AuZn8Ga2 in C2/m by DFT-r2SCAN => Au 5d partial density of states at the Fermi level per eV per Au atom 0.052, Zn 3d partial density of states at the Fermi level per eV per Zn atom 0.008, Ga 4s partial density of states at the Fermi level per eV per Ga atom 0.098, Ga 4p partial density of states at the Fermi level per eV per Ga atom 0.35
ZrZn in Pnma by DFT-r2SCAN => Zr 4d partial density of states at the Fermi level per eV per Zr atom 0.87, Zn 3d partial density of states at the Fermi level per eV per Zn atom 0.018